At the PBEsol + non-self-consistent spin-orbit coupling on rescaled r²SCAN geometries level, a free-standing 2.99 nm thick (111) film of HfN (Fm-3m) (23 atomic layers, both faces Hf-terminated) (remark: a slightly lower magnetic state may exist) shows an electronic density of states at the Fermi energy, N(E_F) of 0.424 states/(eV atom).
At the DFT (r2SCAN) level, a free-standing 0.73 nm diameter [100] nanowire of PdSi (Pnma) (16 atoms per repeat, as Pd8Si8) (remark: partly reconstructed from the ideal cut) shows an electronic density of states at the Fermi energy, N(E_F) of 0.521 states/(eV atom).
At the RPBE on rescaled r²SCAN geometries level, a free-standing (10-10) nanofilm (thickness 1.84 nm) of Al3Cu2 (P-3m1, no. 164) (16 atomic layers, both faces Al-terminated) shows an electronic density of states at the Fermi energy, N(E_F) of 0.374 states/(eV atom).
According to RPBE on rescaled r²SCAN geometries, a free-standing (0001) nanofilm (thickness 5.1 nm) of Ti (titanium) (P63/mmc, no. 194) (22 atomic layers) (remark: functionals differ widely on its moments) has an electronic density of states at the Fermi energy, N(E_F) of 1.00 states/(eV atom).
According to r²SCAN on PBEsol geometries, random substitution of ruthenium by arsenic in Ru (ruthenium) (P63/mmc, no. 194) (12.0 per 100 lattice sites) has an electronic density of states at the Fermi energy, N(E_F) of 0.81 states/(eV atom).
According to r²SCAN on PBEsol geometries, Ti60Si15N25 in amorphous form (melt-quenched) (remark: a learned potential made the glass) has a Fermi-level density of states of 0.59 states/(eV atom).
At the PBEsol + non-self-consistent spin-orbit coupling on rescaled r²SCAN geometries level, a free-standing wire, 0.96 nm across and running along [100], of AlOs (Pm-3m, no. 221) (16 atoms per repeat, as Al8Os8) (remark: partly reconstructed from the ideal cut) shows an electronic density of states at the Fermi energy, N(E_F) of 0.882 states/(eV atom).
According to r²SCAN on PBEsol geometries, Ti45Si30N25 in amorphous form (melt-quenched) (remark: a learned potential made the glass) has a Fermi-level density of states of 0.44 states/(eV atom).
At the RPBE on rescaled r²SCAN geometries level, a free-standing wire, 1.49 nm across and running along [10-10], of WC (tungsten carbide) (P-6m2, no. 187) (84 atoms per repeat, as W42C42) (remark: functionals differ widely on its moments) shows an electronic density of states at the Fermi energy, N(E_F) of 0.465 states/(eV atom).
According to r²SCAN on PBEsol geometries, Nb3Al in amorphous form (melt-quenched) (remark: not fully relaxed; a learned potential made the glass) has a Fermi-level density of states of 0.79 states/(eV atom) and an energy above the Pm-3n crystal of 0.205 eV/atom.
At the LDA on PBEsol geometries level, random substitution of aluminum by silicon in NiAl (nickel monoaluminide) (Pm-3m, no. 221) (6.1 per 100 lattice sites, or 12% of the Al sites) shows an electronic density of states at the Fermi energy, N(E_F) of 0.37 states/(eV atom).
At the DFT (r2SCAN) level, a free-standing 3.11 nm thick (110) film of CuAl2 (I4/mcm) (29 atomic layers, both faces Al-terminated and cut 1.35 Å above the next Al layer, with 4.9 F atoms/nm² adsorbed in an ordered layer on the top face) shows a density of states at the Fermi energy per conductor atom of 0.302 states/(eV atom).